Simulation summary

With r²SCAN on r²SCAN+rVV10 geometries, we obtain for F-substituted 2H-WS<sub>2</sub> (P63/mmc, 6.25% of the S sublattice, 2.3×10²¹ dopants/cm³) (bulk layered crystal, periodic array of neutral dopants, at the undoped r2SCAN+rVV10 lattice, site symmetry m, no spin-orbit coupling) (remark: not checked against measurements; another form is close in energy, and other methods may prefer it) an energy of the conduction valley at 0.25 of the way from K to H relative to the band edge in the undoped host of 0.169 eV and a change on doping of the conduction-band valley energy at 0.25 from K to H relative to E<sub>C</sub> of -0.003 eV.